Simulation summary

Compound, Case, Method, Remark, Lowest segregation energy relative to the same kind of site in bulk CoSi2 (negative if bound) [eV]
Cu substituting for Co at the Σ11 (113)[1-10] symmetric tilt grain boundary in fluorite CoSi2, 1.07 solute atoms per nm², r²SCAN, not checked against measurements; the solute's site lies off the boundary plane, -0.01